## Zr10NiSnSb4 [I422]
r²SCAN results
average volume per atom: 21.6 Å^3/atom

## MgFeVMo3O14 [P21]
r²SCAN+U shifted to the HSE06 gap results
index of refraction at 46° to the a-axis for a wavelength of 589 nm: 2.02
index of refraction for b-polarized light (589 nm): 2.09
RI at 589 nm (24° from the c axis): 2.11